First-principles data

Q: What does optB88-vdW on rev-vdW-DF2 geometries give for an ordered monolayer of the thiol C6HF5S (R-SH → RS* + H*, R = pentafluorophenyl, H* on a surface anion) on unpassivated (110) face of rutile-structured SnO$_2$ (3.11 molecules per nm², 2 per cell) (remark: this kind of calculation missed its lab check; sensitive to the slab's thickness; such changes were mostly too negative)?
A: The change in work function on coating (the step in the vacuum level, with no band bending) is -0.21 eV.